* Ca6Te2Se3 (C2/m): MACE-MPA-0 (machine-learned potential) (remark: without LO-TO splitting) maximum zone-center phonon frequency (no LO-TO splitting) 184 cm⁻¹
* rhombohedral In2SrP2 (R-3m): PET-OMat-S (machine-learned potential) (remark: without LO-TO splitting) maximum zone-center phonon frequency (no LO-TO splitting) 269 cm⁻¹
* tetragonal Rh2LaB2O (I4/mmm), [110], [001] shear strain component = +4.5%: GGA-PBEsol (remark: without LO-TO splitting) maximum zone-center phonon frequency (no LO-TO splitting) 664 cm⁻¹
* YCoAl2 (Cmcm): PET-OMat-S (machine-learned potential) (remark: without LO-TO splitting) maximum zone-center phonon frequency (no LO-TO splitting) 335 cm⁻¹
* rhombohedral Hg2Mg2S3Se (R3m), -2% biaxial strain parallel to (11-20): GGA-PBEsol (remark: without LO-TO splitting) maximum zone-center phonon frequency (no LO-TO splitting) 360 cm⁻¹
* YAuGe (P63mc): GGA-PBEsol (remark: without LO-TO splitting) maximum zone-center phonon frequency (no LO-TO splitting) 201 cm⁻¹
* tetragonal AlNi2Mo (P4/mmm), [110], [001] shear strain component = +3%: HSE (remark: without LO-TO splitting) maximum zone-center phonon frequency (no LO-TO splitting) 341 cm⁻¹
* monoclinic ZnCdMg4Se6 (P2/m): r²SCAN (remark: without LO-TO splitting) maximum zone-center phonon frequency (no LO-TO splitting) 322 cm⁻¹
* rhombohedral AlKC2O6 (R-3): vdW-DF2 (remark: without LO-TO splitting) maximum zone-center phonon frequency (no LO-TO splitting) 1338 cm⁻¹
* Rb3AuC4N4 (R3c): PET-OMat-S (machine-learned potential) (remark: without LO-TO splitting) maximum zone-center phonon frequency (no LO-TO splitting) 2116 cm⁻¹
* monoclinic Cu2K6IBr3 (C2), at the lattice parameters of K6Au2IBr3: PET-MAD-S 1.6 (machine-learned potential) (remark: without LO-TO splitting) maximum zone-center phonon frequency (no LO-TO splitting) 135 cm⁻¹
* hexagonal Sc2GeTe (P6_3/mmc), uniaxial strain ∥ [11-20]: +1.2%: MACE-MPA-0 (machine-learned potential) (remark: without LO-TO splitting) maximum zone-center phonon frequency (no LO-TO splitting) 245 cm⁻¹